How well do first-principles methods describe tetragonal CsN3 (I4/mcm)?

Bulk modulus: calculated: r2SCAN+rVV10 21 GPa; r2SCAN 18 GPa; HSE06 15 GPa | experiment: 18 GPa
Highest zone-center phonon (calculated without LO-TO splitting): calculated: r2SCAN 2090 cm⁻¹; PBEsol 2082 cm⁻¹; r2SCAN+D3(BJ)-ATM 2091 cm⁻¹; r2SCANh 2117 cm⁻¹ | experiment: 2022 cm⁻¹ (azide antisymmetric stretch (nu3), infrared active)
Density: calculated: r2SCAN+rVV10 3.46 g/cm³; HSE06 3.21 g/cm³; r2SCAN 3.32 g/cm³; r2SCANh 3.33 g/cm³ | experiment: 3.5 g/cm³ (approximate)